Calculated properties

A-La2O3, Si-Y pair (Si_La–Y_La), q = +1 by DFT-r2SCAN => Bader partial charge q on one lanthanum atom lying 3.5 Å from the defect center 2.12 e, Bader partial charge q on one oxygen atom lying 4.0 Å from the defect center -1.45 e, Bader partial charge q on one oxygen atom lying 4.9 Å from the defect center -1.36 e, Bader partial charge q on one lanthanum atom lying 5.0 Å from the defect center 2.09 e, Bader partial charge q on one oxygen atom lying 5.3 Å from the defect center -1.40 e, mean Bader charge on 2 La atoms at 5.3 Å from the defect centre 2.11 e
TaB2 [P6/mmm], La-for-Ta substitution by DFT-r2SCAN => QTAIM atomic charge q(La) 1.13 e, La site moment, m(La) 0 μB, relaxation volume ΔV_rel 13.2 Å³, shortest La-B interatomic distance 2.53 Å, shortest La-Ta interatomic distance 3.13 Å
Ti3SiC2 [P63/mmc], vacancy-assisted La migration, substitutional on the Si site, paired with V_Si by DFT-r2SCAN => Bader charge of La in the lowest-energy configuration 0.17 e, m_La, lowest-energy state 0 μB, ΔV_rel (ground state) 13.8 Å³, shortest La-Ti distance in the lowest-energy state 2.52 Å, shortest La-Si distance in the lowest-energy state 3.03 Å
an extra La atom in amorphous Ru50Zr50, relaxed from the largest voids, mean over sites by DFT-r2SCAN (remark: a learned potential made the glass) => Bader charge of La at the saddle point of the lowest-barrier hop 0.76 e, atoms-in-molecules (AIM) volume of La at the saddle of the easiest diffusion jump 21.2 Å³, m_La at the transition state (TS) of the lowest-barrier hop 0 μB, minimum La–neighbour separation at the saddle point of the most facile hop 2.64 Å